[r²SCAN+rVV10] free-standing wz-GaN(0001) (bulk space group P6_3mc, thickness of 6 cation layers), 2×2 cell, with 1 × (N³⁻ added on the positive face and N³⁻ taken off on the negative face) per 35 Å² cell (remark: not checked against measurements; unsure, as the film's gap is nearly or fully closed in r2SCAN+rVV10): surface energy (mean of both faces) = 3.03 J/m², energy relative to the bulk wurtzite (P63mc) phase = 554.3 meV per cation, energy change from the bare film (per pair of charges put on the faces, negative if favorable) = -2.073 eV, vacuum level at the polarization's positive face minus that at its negative face = -1.10 eV
[r²SCAN ΔSCF on r²SCAN+rVV10 geometries] (111) face of TiN with NH filling all positions of the missing next nitrogen layer, N atom (in C6H18N3Zr; bonded to 2 C and Zr; accepting an H bond from N; one of 3 alike) of the adsorbed product of the step N-H* + Zr(NMe2)4 → N-Zr(NMe2)3* + HNMe2, coverage 1.08 per nm² (remark: its lab check passed, but had no case like this; an idealized termination; the product may have lower forms): initial-state part of the N 1s shift (relative to the substrate's own line) = -0.84 eV
[HSE06] monoclinic hafnium oxide (P2_1/c), Li_i–Ti_Hf center, charge -1, spin 1, about C1 symmetry, nucleus: Ti with 7 O at 2.09 to 2.38 Å and 1 Li at 2.31 Å, part of the defect and with the most spin: net spin on the atom (in its Voronoi cell) = 1.584 electrons, net s spin on the atom (in its PAW sphere) = 0.008 electrons, net p spin on the atom (in its PAW sphere) = 0.013 electrons, net d spin on the atom (in its PAW sphere) = 1.506 electrons
[r²SCAN molecular dynamics] (100)-oriented silicon with 13.5 × 10¹⁴ fluorine atoms/cm² added to its bare p(2×2) asymmetric-dimer surface, one impact of a neutral 25 eV H atom, incident along the normal, on a line that passes 0.72 Å from F 1.0 Å above the top and 1.81 Å from Si 0.2 Å below the top, slab at 0 K (remark: one trajectory, not a mean): closest approach of the projectile to any F atom = 0.77 Å, closest approach of the projectile to any H atom = 0.63 Å, closest approach of the projectile to any Si atom = 0.78 Å, greatest recoil energy of any of the slab's Si atoms = 1.39 eV, greatest recoil energy of any of the slab's F atoms = 0.08 eV
[HSE06-D3(BJ)//r²SCAN+rVV10] (101)-oriented α-cristobalite SiO2 with 4.9 single surface silanol groups per square nanometer, etch step (*NH)SiF2(CH3) + HCl(g) → *NH2 + SiClF2(CH3)(g) (HCl breaking the last Si-N back bond), 1.63 nm² cell: theoretical gap of the thin slab with its surface states (before the step) = 6.91 eV, highest occupied level of the slab (before the step, relative to vacuum) = -8.01 eV, lowest unoccupied level of the slab (before the step, relative to vacuum) = -1.10 eV, theoretical gap of the thin slab with its surface states (after the step, with any gaseous product gone) = 6.20 eV, highest occupied level of the slab (after the step, with any gaseous product gone, relative to vacuum) = -7.46 eV, lowest unoccupied level of the slab (after the step, with any gaseous product gone, relative to vacuum) = -1.26 eV
[r²SCAN with a full core hole] non-crystalline In–Ga–Zn oxide with [In]:[Ga]:[Zn] = 1:1:4, O atom (neighbours Zn at 1.84 Å (which has 3 O), Zn at 1.96 Å (5 O), In at 2.13 Å (5 O)), defect-free, quenched sample 5, 1 eV broadening, energy scale calibrated to ZnO's measured peak (remark: not checked against measurements; a learned potential made the glass): peak cross-section of the O K-edge absorption (1st of 3 peaks) = 1.06 Mb, peak cross-section of the O K-edge absorption (2nd of 3 peaks) = 0.70 Mb, peak cross-section of the O K-edge absorption (3rd of 3 peaks) = 0.38 Mb
[TASK] aluminum vacancy near the Al2O3/Al0.25Ga0.75N(0001) interface, 4.1 Å into the Al0.25Ga0.75N from interface 2, the N face, (000-1), of Al0.25Ga0.75N against Al2O3, at a site bonded to 4 N (remark: one site in one model; shallow levels aren't counted; the defect moves or rebonds away from this site): stable charge with the Fermi level at the VBM of Al0.25Ga0.75N = 3 e, stable charge with the Fermi level at the CBM of Al0.25Ga0.75N = -3 e
[r²SCAN ΔSCF on r²SCAN+rVV10 geometries] clean C54 TiSi2(001) surface, surface Si atom (bonded to 2 Si and 3 Ti, and to N of the adsorbate; 0.1 Å below the adsorbate-free surface's top heavy atom) beside intact adsorbed NH, coverage 0.64 per nm² (remark: its lab check passed, but had no case like this; the thin slab distorts; the surface is metastable, as it has a lower form): core-level Si 2p3/2 binding energy (from the Fermi level, calibrated to one measured line) = 99.77 eV, core-level Si 2p3/2 binding-energy shift (relative to the substrate's own line) = 0.80 eV, initial-state part of the Si 2p3/2 shift (relative to the substrate's own line) = 0.76 eV, final-state (screening) part of the Si 2p3/2 shift (relative to the substrate's own line) = 0.04 eV
[optB88-vdW//rev-vdW-DF2] Ti(C6H6)2 adsorbed on Ti5Si3(0001) exposing both Si and Ti atoms (remark: the same calculation in rev-vdW-DF2 missed its lab check on binding energies): harmonic free energy of adsorption at 10 Pa (200 °C) = -1.09 eV, harmonic free energy of adsorption at 10 Pa (300 °C) = -0.79 eV, harmonic free energy of adsorption at 10 Pa (400 °C) = -0.49 eV
[r²SCAN] non-crystalline In–Ga–Zn oxide with [In]:[Ga]:[Zn] = 10:1:1, O atom (bonded to 3 In at 2.02 to 2.12 Å), defect-free, quenched sample 7 (remark: such values missed their lab check; a learned potential made the glass): quadrupole coupling C_Q of ¹⁷O = 5.20 MHz, field-gradient asymmetry η = 0.64
[HSE06 (relaxed in HSE06)] chlorine substituting for oxygen in amorphous indium gallium zinc oxide (In:Ga:Zn = 4:1:1), mean over sites (remark: a learned potential made the glass; not checked against measurements; the sites that gave a value needn't be typical): reaction energy of filling the O vacancy (negative if favourable) (from ½Cl2, charge +2 when empty and +1 when filled, Fermi level at the conduction band minimum) = -1.10 eV
[transition-state theory on r²SCAN+rVV10 with PBEsol's prefactor] isolated Mo adatom on Ta(110) whose top layer contains Mn at a fraction of 1/4 (remark: not checked against measurements; the clean slab's structure differs between functionals; the added element's arrangement is assumed; the prefactor is assumed, and may be tenfold off): rate per path of exchange with a surface atom (25 °C) = 0.070 s⁻¹, rate per path of exchange with a surface atom (100 °C) = 41 s⁻¹, rate per path of exchange with a surface atom (250 °C) = 58000 s⁻¹, rate per path of exchange with a surface atom (400 °C) = 3.2e+06 s⁻¹
[r²SCAN molecular dynamics] initially clean Mo(100) with 5.1 S atoms added per nm², recoil ejection of Mo from the surface, kick along the outward normal to the Mo atom, which has 9 Mo-Mo and 2 Mo-S bonds to the surface and lies 1.06 Å below the highest atom, 0.79 nm² cell at 0 K, one trajectory after a recoil of 7.681 eV: gain in potential energy (at 14.66 fs) = 1.12 eV, gain in potential energy (at 27.67 fs) = 2.33 eV, gain in potential energy (at 45.41 fs) = 3.37 eV, gain in potential energy (at 65.81 fs) = 4.49 eV, gain in potential energy (at 85.69 fs) = 5.15 eV, gain in potential energy (at 115.42 fs) = 5.83 eV
[PBE0-D3(BJ)//ωB97X-D3(BJ)] pre-reactive complex for gas-phase ligand exchange between W(CH3)3Br2 and Al(CH3)3 to form W(CH3)4Br and Al(CH3)2Br, doublet (remark: not checked against measurements; strong spin-orbit coupling is left out): enthalpy at 298 K relative to the separated reactants = -40.4 kJ/mol
[r²SCAN+rVV10] T-phase (P42/nmc) Hf0.5Zr0.5O2 (101) film with 6 layers of metal ions and vacuum on both sides, indexed on a 3.6 × 3.6 × 5.2 Å cell, Hf and Zr in alternate planes, with 2 H2O taken up on each face, doped with 1 Si for Hf per 45 Å² cell, dopants in the second cation layer at the face with the higher vacuum level before doping (remark: not checked against measurements; sensitive to the arrangement of H): change on doping in the vacuum-level step (face with the higher vacuum level before doping minus face with the lower vacuum level before doping) = -0.02 eV
[RPBE at r²SCAN's lattice] zincblende boron nitride, O_N–C_N center, charge 0, Cs symmetry: mean distance from C to 4 B neighbours (for the defect's C) = 1.549 Å, mean distance from O to 3 B neighbours (for the defect's O) = 1.618 Å
[r²SCAN] CoSi2 (Fm-3m), interstitial O, having pushed one Co off its site (remark: another form may be the real one; another form has nearly the same energy): relaxation volume (192-site supercell) = 9.2 Å³, distance from the defect atom to the nearest Si atom = 1.73 Å, Bader charge of the O defect atom = -1.68 e
[r²SCAN+rVV10//rev-vdW-DF2] NH adsorbed on (110)-oriented, Al/Co-terminated CoAl after prior adsorption of 6.6 Al(CH3) per nm², 0.91 nm² cell (remark: the same calculation in rev-vdW-DF2 missed its lab check on clean surfaces; an adsorbed state may be short-lived; the slab's lower magnetic state isn't used): formation energy (against NH3(g) and H2(g)) = 0.04 eV, change in adsorption energy from the clean surface (positive if weaker) = 0.57 eV
[HSE06 ΔSCF] HfO2/SiO2 on Si(110), O atom (bonded to 4 Hf at 2.11 to 2.66 Å; 2.2 Å from the defect's centre; 1.7 Å into the amorphous HfO2 from the SiO2/HfO2 interface nearest the channel's upper face) at an O vacancy (charge +2; 3.5 Å into the amorphous HfO2 from the SiO2/HfO2 interface nearest the channel's upper face) in a stack (remark: atoms' shifts narrowly missed their lab check; one small model of the interface; includes a wider rearrangement of the stack; atoms move off their sites; the defect has rebonded away from its first site): core-level O 1s binding-energy shift (relative to the same atom without the defect) = 0.37 eV
[r²SCAN ΔSCF on r²SCAN+rVV10 geometries] hydroxyl-covered monoclinic ZrO2(-111) with a bridging OH density of 4.5 × 10¹⁴ cm⁻², Si atom (bonded to C and 2 Cl, and to 2 O of the surface) of intact adsorbed Si(nPr)Cl3, coverage 0.75 per nm² (remark: its lab check passed, but had no case like this; partly dissociated, with a bond stretched by over 18%; at best metastable, as a reacted form is lower; a bond of the surface opens): core-level Si 2p3/2 binding energy (from the vacuum level of the adsorbate-free surface, calibrated to one measured line) = 107.04 eV
[LC-ωPBE-D3(BJ)/SMD//B3LYP-D4] Si-Si bond breaking in SiF-Si by OH⁻/N(CH3)4⁺ in water, corner site, ten-atom Si cage with H termination, (111)-face cluster model, 3 further explicit waters, etchant at 1 mol/L, its parts already together, associative path (remark: this method missed its lab check; the change with temperature is unreliable): log10 of the Eyring rate per bond in s⁻¹ (80 °C, 1 mol/L of preassociated etchant) = 4.5
[r²SCAN with half a core hole] non-crystalline In–Ga–Zn oxide with [In]:[Ga]:[Zn] = 5:1:3, O atom (neighbours Zn at 2.01 Å (which has 5 O), In at 2.10 Å (6 O), In at 2.10 Å (5 O), In at 2.27 Å (6 O)), defect-free, quenched sample 6, 1 eV broadening, energy scale calibrated to ZnO's measured peak (remark: such values missed their lab check; a learned potential made the glass): onset of the O K-edge absorption (where the cross-section reaches 0.25 Mb) = 531.25 eV, centroid of the O K-edge absorption (over 528 to 548 eV) = 538.97 eV, peak energy of the O K-edge absorption (1st of 4 peaks) = 533.1 eV, peak energy of the O K-edge absorption (2nd of 4 peaks) = 537.3 eV, peak energy of the O K-edge absorption (3rd of 4 peaks) = 540.7 eV, peak energy of the O K-edge absorption (4th of 4 peaks) = 543.4 eV
[r²SCAN] wurtzite AlN (P63mc), C on N's site next to C on N's site, charge +3, Cs symmetry, atom: the other of the defect's two C, with 1 C and 4 Al as neighbours: single-atom (Einstein) wavenumber (stiffest axis, with all other atoms held) = 1025 cm-1, single-atom (Einstein) wavenumber (middle axis, with all other atoms held) = 527 cm-1, single-atom (Einstein) wavenumber (softest axis, with all other atoms held) = 349 cm-1
[r²SCAN] wurtzite AlN co-doped with Zn (25% of cation sites) and Sn (25% of cation sites), stress-free, one quasi-random Al24Zn12Sn12N48 cell, lowest unconstrained path found for polarization reversal in 48 formula units (remark: not checked against measurements): switching barrier = 86.4 meV per formula unit